Computed values

* hexagonal MnNiAs (space group P-62m): DFT (r2SCAN) energy of the FM state above the lowest magnetic order (collinear or noncollinear) 24 meV per magnetic atom
* trigonal TiV2Cl6 (space group P-31m): r2SCAN+U+rVV10 energy of the FM state above the lowest magnetic order (collinear or noncollinear) 36 meV per magnetic atom